First-principles data

r2SCAN gives BaCo2GeAs (I4mm) a shear modulus of 37.4 GPa, a tensile modulus of 94.0 GPa, a Poisson's coefficient ν of 0.26, a theoretical density of 6.71 g/cm3, a B of 64.4 GPa and a universal anisotropic index of 1.1.
r2SCAN+rVV10 predicts that C₅H₅ClCuN₃O₂ (P2₁/c) has a shear modulus of 6.6 GPa, a tensile modulus of 17.8 GPa, a Poisson's coefficient ν of 0.35, a theoretical density of 2.19 g/cm3, a B of 18.1 GPa and a universal anisotropic index of 3.8.
r2SCAN+rVV10 gives Ba₇SbSe₅ (Cmcm) a shear modulus of 18.5 GPa, a tensile modulus of 46.9 GPa, a Poisson's coefficient ν of 0.27, a theoretical density of 4.90 g/cm3, a B of 33.9 GPa and a universal anisotropic index of 0.41.
r2SCAN+rVV10 predicts that K₂SiP₂ (Ibam) has a shear modulus of 13.9 GPa, a tensile modulus of 35.9 GPa, a Poisson's coefficient ν of 0.29, a theoretical density of 2.10 g/cm3, a B of 28.4 GPa and a universal anisotropic index of 2.7.
r2SCAN gives BaCd (Pm-3m) a shear modulus of 13.5 GPa, a tensile modulus of 33.6 GPa, a Poisson's coefficient ν of 0.25, a theoretical density of 5.45 g/cm3, a B of 22.1 GPa and a universal anisotropic index of 0.44.
r2SCAN predicts that Y₂PS (P4/mmm) has a shear modulus of 65.2 GPa, a tensile modulus of 159 GPa, a Poisson's coefficient ν of 0.22, a theoretical density of 4.55 g/cm3, a B of 95.9 GPa and a universal anisotropic index of 0.68.
r2SCAN+rVV10 predicts that C₈H₈Br₄ (P2₁/c) has a shear modulus of 7.9 GPa, a tensile modulus of 19.6 GPa, a Poisson's coefficient ν of 0.24, a theoretical density of 2.73 g/cm3, a B of 12.4 GPa and a universal anisotropic index of 0.50.
r2SCAN predicts that Y₂Rh₃IrGe₄ (P4̄m2) has a shear modulus of 75.0 GPa, a tensile modulus of 193 GPa, a Poisson's coefficient ν of 0.29, a theoretical density of 9.23 g/cm3, a B of 150 GPa and a universal anisotropic index of 0.15.